1. uncovered Cu(111) surface, reaction HfCl4 → HfCl3* + Cl* (dissociative adsorption), 0.88 nm² cell: rev-vdW-DF2//r2SCAN+rVV10 (remark: r2SCAN+rVV10 missed its lab check on barriers) E_a from the adsorbed state 0.09 eV, TS energy vs. separated reactants -0.63 eV, reverse reaction barrier 0.04 eV, max(E_j − E_i) over all states i and later states j of the reaction path 0.09 eV
2. hydroxylated (101) surface of α-cristobalite SiO₂, 4.9 OH nm⁻², all single silanols, reaction O-Hf(NEt2)3* → O-Hf(NEt2)(NEtCHMe)* + HNEt2 (hydrogen transfer between ligands; following O-H* + Hf(NEt2)4 → O-Hf(NEt2)3* + HNEt2; the grafted Hf is bonded to one O and one OH of the surface), 1.63 nm² cell: RPBE//r2SCAN+rVV10 (remark: not checked against measurements) E_act 1.51 eV
3. β-Si₃N₄ (0001) surface with NH₂ and NH densities of 6.0 and 6.0 nm⁻², respectively, reaction N-H* + N-SiH2Cl* → (N)2SiH2* + HCl (later ligand exchange; following N-H* + SiH2Cl2 → N-SiH2Cl* + HCl; the grafted Si is bonded to one NH of the surface), 1.50 nm² cell: ωB97M-V//r2SCAN+rVV10 (remark: r2SCAN+rVV10 missed its lab check on barriers; may be largely strain) E_act 1.76 eV
4. (2×1)-reconstructed Si(100) carrying one F on every dimer atom, etch step F2(g) → F (on a further Si) + F (on its neighbour Si and the site's own Ge), with the surface's Si-Ge (the named bond) parted (the first reaction of F2 near the Ge-Si back bond of (*Si)2(*SiF)GeF; Ge in place of the reacting Si atom), 1.18 nm² cell: HSE06-D3(BJ)//r2SCAN+rVV10 (remark: r2SCAN+rVV10 missed its lab check on barriers; another bond may react more easily) E_a from the adsorbed state 0.12 eV, E_TS relative to the separated reactants 0.14 eV, E_a,rev 5.43 eV, largest cumulative energy rise between any state and a later one on the reaction pathway 0.14 eV
5. am-Al₂O₃ with 7.2 F per nm² of surface, ligand transfer F* + SiCl4 → Cl* + SiFCl3, which hands Cl to a top Al atom (originally bonded to 2 O and 2 F), 1.11 nm² cell: rev-vdW-DF2//r2SCAN+rVV10 (remark: r2SCAN+rVV10 missed its lab check on barriers; one patch of a glass that a learned potential made; the surface is metastable, as it has a lower form) E_a from the adsorbed state 0.65 eV, E_TS relative to the separated reactants 0.20 eV, E_TS − E_products(ads) 0.71 eV, highest overall barrier between any state and a later state, with the desorption step counted 0.65 eV
6. amorphous HfO2 with 6.7 OH per nm², reaction FC6H4NH2 → FC6H4NH2* (which only swaps a proton with the surface), 1.19 nm² cell: ωB97M-V//r2SCAN+rVV10 (remark: r2SCAN+rVV10 missed its lab check on barriers; a lower path may exist; one patch of a glass that a learned potential made; the saddle may be that of another motion; the step only swaps a proton, and leaves the molecule whole) activation barrier relative to the adsorbed state 1.24 eV, apparent activation energy relative to the separated reactants -0.27 eV
7. amorphous GeO2, reaction Ge-O + HF → Ge-F + H-O of one molecule with one Ge-O bond, at one 1.76 Å bond picked for a low transition state, with the attacked Ge bonded to 4 O, and the leaving O to 2 Ge at an angle of 110° to the bond: r2SCAN on r2SCAN+rVV10 geometries (remark: barely checked against measurements; a learned potential made the glass; other bonds change too; probably about 0.2 eV too low, to judge by coupled cluster on molecules; the attacked bond doesn't fully break) E_act with respect to the molecule's most favorable state next to the bond 0.64 eV
8. (OH + H)/Si₀.₅Ge₀.₅(100) (one Si–OH and one Ge–H per dimer, alternate sides of the row), etch step (*Ge)(*GeH)(*Si)Si(OH) + HBr(g) → (*Ge)(*GeH)(*Si)SiBr + H2O(g) (HBr replacing OH), at the Si that starts bonded to O at 1.66, Si at 2.36, Ge at 2.40 and Ge at 2.47 Å, whose 1.66 Å bond breaks, 1.22 nm² cell: HSE06-D3(BJ)//r2SCAN+rVV10 (remark: r2SCAN+rVV10 missed its lab check on barriers; one random arrangement of the alloy) E_a (from the adsorbed state) 0.64 eV, E_TS (relative to separated reactants) 0.15 eV, transition-state energy relative to the adsorbed products 0.96 eV
9. Mo(110) with 3.6 Cl per nm² on its terrace, etch step *MoCl2 + *Cl → MoCl3(g) (the Mo is an adatom, and takes Cl from the terrace), 1.12 nm² cell: r2SCAN+rVV10 (remark: not checked against measurements; a higher saddle may lie on the way; other bonds change too) E_act 1.21 eV, E_TS − E_products(ads) 0.11 eV
10. amorphous phase of HfSiO₄, reaction Hf-O + H2O → Hf-OH + H-O of one molecule with one Hf-O bond, at one 2.24 Å bond picked as typical, with the attacked Hf bonded to 6 O, and the leaving O to 1 Si and 2 Hf at angles of 104° and 127° to the bond: rev-vdW-DF2 on r2SCAN+rVV10 geometries (remark: barely checked against measurements; a learned potential made the glass; other bonds change too; probably about 0.2 eV too low, to judge by coupled cluster on molecules; the search is unsure in glasses with a metal; includes the molecule's move from another atom, where it may react more easily; the attacked bond doesn't fully break) E_act with respect to the molecule's most favorable state next to the bond 1.17 eV
11. borosilicate glass with four B to 15 Si (modelled as Si30B8O72), reaction B-O + HF → B-F + H-O of one molecule with one B-O bond, at the bond with the lowest transition state found: r2SCAN on r2SCAN+rVV10 geometries (remark: barely checked against measurements; the glass is a bond-switching model; probably about 0.2 eV too low, to judge by coupled cluster on molecules) E_act with respect to the molecule's most favorable state next to the bond 0.88 eV
12. 4H-SiC(0001) with single-bilayer steps and hydrogen passivation everywhere but the reaction site, reaction H(g) + F* → HF(g) (abstraction by a radical) at a surface C atom at a step's edge, a neighbouring C bears H, 2.62 nm² cell: rev-vdW-DF2//r2SCAN+rVV10 (remark: r2SCAN+rVV10 missed its lab check on barriers; a barrierless path may exist) E_a from the adsorbed state 0.40 eV, TS energy vs. separated reactants 0.33 eV, barrier for the back reaction of the adsorbed products 2.31 eV, energetic span δE, max(E_j − E_i) with state j after state i, desorption included 0.40 eV
13. Ge(100)-2×1:H, with a single H on every dimer atom, reaction Ge-H* + SiH2Cl2 → Ge-SiH2Cl* + HCl, 1.28 nm² cell: rev-vdW-DF2//r2SCAN+rVV10 (remark: r2SCAN+rVV10 missed its lab check on barriers) activation barrier relative to the adsorbed state 1.52 eV, apparent activation energy relative to the separated reactants 1.27 eV
14. bare TiN(100), reaction iPrOH → C3H7O* + H* (by C-H scission, on the surface's metal atoms; iPrOH = isopropanol), 1.16 nm² cell: RPBE//r2SCAN+rVV10 (remark: r2SCAN+rVV10 missed its lab check on barriers; its electronic state is in doubt) activation barrier relative to the adsorbed state 2.19 eV
15. AlN(0001) with 75% of the surface Al atoms bearing NH₂ and 25% bearing NH₃, reaction N-H* + hexyne → N-(hexyne·H)* (hexyne = 3-hexyne), 1.00 nm² cell: ωB97M-V//r2SCAN+rVV10 (remark: r2SCAN+rVV10 missed its lab check on barriers; a higher saddle may lie on the way; a lower path may exist; the polar slab has an unscreened field) activation barrier relative to the adsorbed state 2.23 eV, apparent activation energy relative to the separated reactants 1.63 eV
16. porous organosilicate glass (SiCOH) with two methyl groups to three Si (modelled as Si27C18O45H54), reaction Si-CH3 + HF → Si-F + CH4 of one molecule with one Si-CH3 bond, at the bond with the lowest transition state found: r2SCAN+rVV10 (remark: barely checked against measurements; the glass is a bond-switching model; probably about 0.2 eV too low, to judge by coupled cluster on molecules) E_act with respect to the molecule's most favorable state next to the bond 1.71 eV
17. Ru(0001) with a 0.25 ML p(2×2) O overlayer in hcp hollow sites, reaction Hf(NMe2)4 → Hf(NMe2)3* + NMe2* (dissociative adsorption), 1.01 nm² cell: RPBE//r2SCAN+rVV10 (remark: r2SCAN+rVV10 missed its lab check on barriers; crowded by its periodic images) E_a from the adsorbed state 0.18 eV, TS energy vs. separated reactants 0.98 eV, reverse reaction barrier 0.04 eV, max(E_j − E_i) over all states i and later states j of the reaction path 0.98 eV